h-BN (P6₃/mmc, hexagonal), oxygen incorporated on the nitrogen sublattice, net spin 0 μB at charge +1 and 1 μB at charge 0 / r²SCAN + one-dimensional multiphonon theory with HSE06 coupling (remark: from an extrapolated curve; near or past the s-wave limit, so it only shows fast capture; such values missed their lab check badly, and real capture can be far faster) / direct nonradiative multiphonon electron capture cross section at T = 300 K, initial charge state +1: 5.6e-13 cm²
bare β-Si3N4(0001), C atom (in C6H17N2Si; bonded to 2 H and Si, and to Si of the surface) of reacted SiMe2(NMe2)2 (split into C6H17N2Si (on N and Si) and H (on N)), coverage 0.67 per nm² / HSE06 ΔSCF on r²SCAN+rVV10 geometries (remark: not checked against measurements; the surface is metastable, as it has a lower form; other products may be lower) / C 1s BE shift referenced to C attached to 3 H and one Si in BDMADMS vapor: -0.26 eV
polar o-HfO₂ with 6.25% of the cations replaced by Sc and 1.56% of the O sites left vacant as compensation, clamped to the polar phase's (111) plane at +2% biaxial strain, in its own lowest orientation, one quasi-random Hf30Sc2O63 cell / r²SCAN+rVV10 / Q_Bader(Sc), mean: 2.12 e / Q_Bader(Hf), mean: 2.73 e / Q_Bader(O), mean: -1.37 e
clean (001) face of HfO₂ in the monoclinic phase, intact adsorbed CoCp(CO)2, coverage 0.95 per nm² / r²SCAN on r²SCAN+rVV10 geometries (remark: the surface is metastable, as it has a lower form; a bond of the surface opens) / vacuum level (VL) shift due to the adsorbate, referenced to the adsorbate-free surface: -0.47 eV
amorphous gallium zinc oxide with an atomic Ga:Zn ratio of 1:5, Zn atom (with a share of the trapped electrons; neighbours O at 1.97, 2.02 and 2.02 Å; nearest metal Zn at 2.32 Å; 2.17 Å from the defect) at an O vacancy holding one H (charge -1; as H on metal; the missing O was bonded to 5 Zn; nearest metals Zn at 2.0 Å, Zn at 2.0 Å, Zn at 2.2 Å, Zn at 2.4 Å and Zn at 2.5 Å) / r²SCAN ΔSCF (remark: not checked against measurements; a learned potential made the glass; it may ionize in a larger cell; metals trap two of the electrons, and in HSE06 such forms are almost never as stable as charge +1; without the cell's charged background, about 0.2 eV higher per unit of positive charge) / Zn 2p BE shift vs. mean Zn BE of the defect-free film: -0.61 eV
gas-phase protolysis of Si(CH₃)₃(N(CH₃)₂) by PH₃ to CH₃Si(CH₃)₂PH₂ + HN(CH₃)₂ / CCSD(T)//ωB97X-D3(BJ) (remark: the same calculation in ωB97M-V missed its lab check on activation energies) / H(TS) − H(separated reactants) at 298 K on the singlet (S = 0) surface: 143.3 kJ mol⁻¹
slab model of the orthorhombic Pca21 Hf₀.₅Zr₀.₅O₂ (100) surface (free-standing, 6 cation layers), polar axis c, Hf and Zr in alternate planes, with 1 NH3 taken up on each face per 26 Å² cell / one-shot HSE06 on r²SCAN+rVV10 orbitals and geometries (remark: not checked against measurements; the bare film is only metastable) / [E(slab + n NH₃) − E(bare slab) − n E(NH₃)]/n: -0.961 eV
reaction AlH(EtCp)* → Al(EtCp)* + H* on Al-terminated NiAl(100) / rev-vdW-DF2 (remark: this method missed its lab check; an adsorbate's ring lies on the surface, and has nearly left its metal) / intrinsic activation energy of the surface step, from the adsorbed reactant: 0.64 eV
gaseous MgCp2(OH2), name: aquabis(cyclopentadienyl)magnesium / ωB97M-V//ωB97X-D3(BJ) (remark: not checked against measurements) / vertical IP: 7.68 eV / adiabatic ionisation energy: 7.28 eV
RuAl (Pm-3m), randomly placed Ge atoms on Al sites, 6.1 per 100 lattice sites, or 12% of the Al sites / GGA-PBEsol / RMS atomic displacement from lattice sites: 0.03 angstrom / largest eigenvalue of the strain tensor relative to the volume-matched perfect crystal, in any cell, accurate to within 2 points: 0.1 %
the gas-phase dissociative ionization e⁻ + MoO2Cl2(thf) → MoOCl2(thf) + O⁺ + 2 e⁻, thf: tetrahydrofuran / r²SCAN-D4//ωB97X-D3(BJ) (remark: not checked against measurements; a ground state's spin is unsure) / thermochemical threshold at 0 K: 19.65 eV
bimolecular gas-phase exchange Ru(CH₃)Cl₃ + Al(CH₃)₃ → Ru(CH₃)₂Cl₂ + Al(CH₃)₂Cl / PW6B95-D3(BJ)//ωB97X-D3(BJ) (remark: not checked against measurements; a ground state's spin is unsure) / enthalpy of reaction at 298 K: -119.6 kJ mol⁻¹
InGaZnO₄ (amorphous, quench rate = 3 K/ps), Zn atom (bonded to 4 O; 2.54 Å from the defect) at an O vacancy (charge +2; the missing O was bonded to 2 In and 2 Zn; nearest metals Zn at 2.1 Å, In at 2.2 Å, In at 2.3 Å, Zn at 2.5 Å and Ga at 2.7 Å) / HSE06 on r²SCAN geometries (remark: such values missed their lab check; a learned potential made the glass; includes a lasting rearrangement of the glass) / QCC C_Q for Zn-67: 25.0 MHz
slab model of the orthorhombic Pca21 Hf₀.₅Zr₀.₅O₂ (001) surface (free-standing, 6 cation layers), polar axis c, Hf and Zr in alternate planes, 1×2 cell, with 2 × (OH⁻ added on the positive face and H⁺ added on the negative face), doped with 1 Ce for Hf per 53 Å² cell, dopants in the outermost cation layer at the polarization's negative face / PBEsol on r²SCAN+rVV10 geometries (remark: not checked against measurements) / E_sol per Ce (fluorite CeO₂ → monoclinic HfO₂): -0.451 eV per Ce
a bilayer of GaSe-type GaInS2 (S-Ga-In-S from the bottom) on HfSe2 in AbC AbbA stacking, sites lettered from the bottom, anions in capitals, strained to a common lattice / optB86b-vdW (remark: not checked against measurements) / calculated electronic band gap: 0.5 eV
AlN(10-10), with one NH2 on each top Al and one H on each top N, reaction N-H* + Ti(OiPr)4 → N-Ti(OiPr)3* + iPrOH (first ligand exchange), 0.93 nm² cell / RPBE//r²SCAN+rVV10 (remark: r2SCAN+rVV10 missed its lab check on barriers) / overall activation energy (maximum energy increase from any state to any later state, including desorption): 2.63 eV
unpassivated Si(100) reconstructed into asymmetric dimers with p(2×2) periodicity, band of the Si-Cl stretch of Cl bonded to Si (one mode per cell) at the reacting site before the step HfCl3* → HfCl2* + Cl* (earlier: HfCl4 dissociates at its bond to Cl), 1.2 nm² cell / rev-vdW-DF2 / harm. freq.: 503 cm-1
gas-phase dissociation YCl2(NHtBu) → YCl2 + NHtBu / PBE0-D3(BJ)//ωB97X-D3(BJ) (remark: not checked against measurements) / dissociation energy at 0 K: 3.99 eV
non-crystalline In–Ga–Zn oxide with [In]:[Ga]:[Zn] = 2:1:3, O atom (bonded to 4 Zn; 3.70 Å from the defect) at an O vacancy with one H 3.7 Å away (charge +1; as H on metal; the missing O was bonded to 3 In and 2 Zn; the metals nearest to the vacant site are Zn at 2.2 Å, In at 2.2 Å, In at 2.3 Å, In at 2.5 Å and Zn at 2.5 Å) / r²SCAN (remark: such values missed their lab check; a learned potential made the glass; the sign means little, as η is near 1) / C_Q (e²qQ/h) of ¹⁷O: -1.86 MHz / electric-field-gradient (EFG) asymmetry η: 0.97
I transfer from adsorbed SiI₃CH₃ to the Si/Ti-terminated C54-TiSi₂(131) surface (unit cell with a < b < c) to give SiI₂CH₃* and I* / harmonic transition-state theory on optB88-vdW//rev-vdW-DF2 (remark: the same calculation in rev-vdW-DF2 missed its lab check on barriers; it probably has a faster way to split; further bonds break past the saddle) / log10(k_rev/s⁻¹) at 300 °C, per site at unit coverages: 1.7 / log10 of the reactive uptake coefficient per gas-surface collision at T = 300 °C: 0.0
amorphous indium gallium oxide with an atomic In:Ga ratio of 1:5, O atom (bonded to 1 In and 3 Ga; to 3 Ga without the defect; 3.33 Å from the defect) at an O vacancy (charge +2; the missing O was bonded to 3 Ga; nearest metals Ga at 1.8 Å, Ga at 2.3 Å, Ga at 2.4 Å, Ga at 2.5 Å and In at 3.5 Å) / LAK on r²SCAN geometries (remark: such values missed their lab check; a learned potential made the glass) / C_Q (e²qQ/h) of ¹⁷O: 2.26 MHz
the reaction Ir(C2H4)2* → Ir(C2H4)* + C2H4* on Ir(100) / harmonic transition-state theory on optB88-vdW//rev-vdW-DF2 (remark: the same calculation in rev-vdW-DF2 missed its lab check on barriers; a bond is so stretched that an adsorbate may be little more than its pieces) / log₁₀ of the forward rate constant kf (s⁻¹) at 200 °C: 10.9 / log₁₀ of the forward rate constant kf (s⁻¹) at 300 °C: 11.2 / log₁₀ of the forward rate constant kf (s⁻¹) at 400 °C: 11.4
vapor-phase oxidative addition (OA) step PtCl₂(CO)₂ + HBr → PtHBrCl₂(CO)₂ / PW6B95-D3(BJ)//ωB97X-D3(BJ) (remark: the same calculation in ωB97M-V missed its lab check on activation energies) / H(TS) − H(separated reactants) at 298 K on the singlet (S = 0) surface: 165.3 kJ mol⁻¹
Pt(111) with adsorbed CH₃NH / optB88-vdW//rev-vdW-DF2 (remark: the same calculation in rev-vdW-DF2 missed its lab check) / formation energy E_f with respect to gaseous CH₄, NH₃ and H₂: 0.61 eV